monoclinic BaPbHgO₂Cl₂ (Cm, #8)
functional: r2SCAN
volumetric mass density: 6.508 g cm⁻³
average nearest-neighbor distance: 2.472 Å
unit-cell parameter a: 11.82 Å
b lattice parameter: 4.075 Å
unit cell dimension c: 8.026 Å
conventional-cell β: 121.2 deg

tetragonal CdGa₂Te₄ (P4̄2m, #111)
functional: MS2
remark: doubtful: it includes the strain energy of another functional's geometry
enthalpy of formation: -0.33 eV atom⁻¹

MgCl₂, 2D sheet, -0.5% biaxial strain in its plane
functional: PBEsol
lowest q = 0 optical phonon frequency ν_opt (minus sign if imaginary): 155.9 1/cm

monoclinic RhAg₃Cu₄ (P2/m, #10), +0.8% biaxial strain in the (001) plane
functional: r2SCAN
cell volume per atom: 14.2 Å3/atom

orthorhombic ZrNbFe₂P₂ (Pmn2₁, #31), +3% shear strain between [001] and [010]
functional: PBEsol+DMFT
maximum long-time d-shell magnetic moment in the paramagnetic phase: 0.239 Bohr magnetons
max. instantaneous d moment: 1.714 Bohr magnetons
quasiparticle mass enhancement: 1.299

Cs2UI6 (P-3m1)
functional: r2SCAN
remark: doubtful
DOS near E_F (about ±0.2 eV): 0.485 states/eV per atom
degree of spin polarisation around E_F: 100 %

rhombohedral NiFe₂TiO₆ (R3, #146)
functional: PBEsol
magnetization M: 0.40 μB per atom

orthorhombic Ti₃SiGe (Cmcm, #63)
functional: LDA
cell volume per atom: 15.7 Å3/atom

tetragonal ZrNi₂Cd₅ (I4/mmm, #139)
functional: MACE-MPA-0 (machine-learned potential)
K_0: 80 GPa

rhombohedral Y₂Zr₂Rh₃ (R3̄m, #166)
functional: MACE-MPA-0 (machine-learned potential)
K_0: 96 GPa

Sc4NiPd2Zn (R-3m)
functional: MACE-MPA-0 (machine-learned potential)
lowest q = 0 optical phonon frequency ν_opt (minus sign if imaginary): 55.73 1/cm

BaAl2ZrO6 (P21/c)
functional: mBJ
effective mass of electrons: 1.30 m₀

B2PAs (R3m), -1.2% biaxial strain in the (10-10) plane
functional: HSE06
calculated E_g^dir: 3.723 eV
hole effective mass (harmonic mean over directions): 0.251 m₀

cubic Ta (Im3̄m, #229), +3.38% shear strain between [001] and [110]
functional: LDA
DOS near E_F (about ±0.2 eV): 1.324 states/eV per atom
mean Fermi velocity ⟨v_F⟩: 6.146 10⁵ m/s
strain energy per atom: 5.423 meV/atom
stress in shear: 2.728 GPa

tetragonal Ni₃Co₄Al (P4/mmm, #123)
functional: SCAN
magnetization M: 1.07 μB per atom

Na3Sc3Ga2N6 (P-6), +1.6% biaxial strain in the (0001) plane
functional: HSE06
calculated E_g^dir: 1.062 eV